DFT results

compound; space group; measured; theory; remark; formation energy [eV per atom]
scandium iodide; R-3; formation enthalpy = -552 kJ/mol (FeCl3 type, 298 K); rVV10; -; -1.64
Al8Ni4Co3Mn; I4/mmm; -; DFT-r2SCAN; doubtful; -0.56
Hf2ZrW3N6; P3; -; DFT (LDA); doubtful: it includes the strain energy of another functional's geometry; -1.62
CrTi2Si2; P4/mbm; -; DFT-HSE06; -; -0.48
Ag5Te2Se; C2/c; -; DFT-PBEsol; -; 0.03
SnTi2TaSe8; P3m1; -; OFR2; doubtful: it includes the strain energy of another functional's geometry; -0.90
NbZrCo4Ge4; Cmmm; -; SCAN; doubtful: it includes the strain energy of another functional's geometry; -0.36
In2GaAl2BAs6; Cm; -; DFT-PBEsol; -; -0.16
BiCa2SbO7; Imma; -; DFT-HSE06; -; -1.95
Cs2Rb2Na8As3P; Fmm2; -; DFT-r2SCAN; -; -0.48
YSc2Cu; Cmcm; -; DFT-r2SCAN; -; -0.14
Pb6S5Te; P2/m; -; DFT (LDA); -; -0.55
Ni4Pt3PdFe4Co4; C2/m; -; DFT-PBEsol; -; -0.04
Ti8In2N4SeS; Imm2; -; PET-OMAD-S (machine-learned potential); -; -1.45
Zn3Hg3Se2S2Te2; Cm; -; DFT-PBEsol; -; -0.35
Cu4Ge2S2Te3Se; P1; -; DFT-r2SCAN; -; -0.21